Calculated properties

When MgAl2Se4 in I-42m (evaluated at temperature T = 600 K) is calculated with r2SCAN+rVV10, the lattice thermal conductivity within one 100 nm grain (a) is 5.0 W/(m K), the lattice thermal conductivity within one 100 nm grain (b) is 5.0 W/(m K) and the lattice thermal conductivity within one 100 nm grain (c) is 2.0 W/(m K).
We ran r2SCAN+U on Ba4FeTi2O10 in Cmce and found that its rms displacement at 298 K (Ba, a) is 0.081 Å, its rms displacement at 298 K (Ba, b) is 0.079 Å, its rms displacement at 298 K (Ba, c) is 0.100 Å, its rms displacement at 298 K (Fe, a) is 0.062 Å, its rms displacement at 298 K (Fe, b) is 0.068 Å and its rms displacement at 298 K (Fe, c) is 0.065 Å.
When BaSrNF in R3m is calculated with r2SCAN meta-GGA, the rms displacement at 298 K (F, c) is 0.131 Å and the rms displacement at 298 K (F, perpendicular to c) is 0.146 Å.
We ran r2SCAN+U on SrCoP2O7 in P21/c and found that its isochoric specific heat at 298 K is 0.570 J/(g K).